## SrP2 (P21/m)
PET-OMAD-S (machine-learned potential) results
atomic volume: 21.9 A^3/atom

## AgInGa5 (P4/mmm), -1.2% biaxial strain in the (110) plane
DFT (r2SCAN) results
lattice strain Δd/d0 of the (110) planes: 1.977 %

## TiMo3 (Fm-3m)
DFT (PBEsol) results
C44: 58.70 GPa
ν_VRH: 0.356
longitudinal wave speed cL in a polycrystal: 6.079 km/s
aggregate shear-wave velocity VS: 2.873 km/s
θD^el: 388.4 K

## MnFeIr2Co2Pb2 (P-4m2)
BEEF-vdW results
highest spin moment of any atom: 3.735 Bohr magnetons

## Y2Pd3ZnSi4 (P-4m2), -2% biaxial strain in the (001) plane
DFT (PBEsol) results
remark: doubtful
elastic strain energy: 2.345 meV atom⁻¹

## Pb4GeS5 (I4), -1.6% biaxial strain in the (001) plane
DFT (PBEsol) results
calculated energy band gap: 0.46 eV

## C5FeO5 (C2/c), at 1 GPa
TASK results
electron band mass: 4.22 mₑ

## Sr3Ca3HfO8 (C2/m), -2% uniaxial strain along [001]
DFT (PBEsol) results
atomic volume: 15.5 A^3/atom

## CB4Cl6O (R3m), at 1.5 GPa
MS-B86bl results
remark: doubtful
electron band mass: 2.11 mₑ

## Al3Cu4 (I4/mmm)
DFT (PBEsol) results
electronic density of states near the Fermi level (within about 0.2 eV): 0.192 states/eV per atom

## Sc4Ir3Pd (Cmmm)
PET-OMat-S (machine-learned potential) results
remark: without LO-TO splitting
highest phonon wavenumber at q = 0 (without LO–TO splitting): 321 cm⁻¹

## Al7Sb5As2 (R3m), -1% biaxial strain in the (0001) plane
TPSSh results
calculated smallest direct gap: 1.293 eV